formula	system	method	remark	quadrupole coupling C_Q of ⁶⁷Zn [MHz]	field-gradient asymmetry η
amorphous InGaZnO4 (cooled at 3 K/ps)	Zn atom (bonded to 4 O; 2.32 Å from the defect) at interstitial H (charge +1; as a hydroxyl; nearest metals Zn at 2.3 Å, Ga at 2.4 Å, In at 2.5 Å, In at 2.8 Å and Zn at 3.0 Å)	r2SCAN	such values missed their lab check; a learned potential made the glass; includes a lasting rearrangement of the glass; the sign means little, as η is near 1	24.0	0.91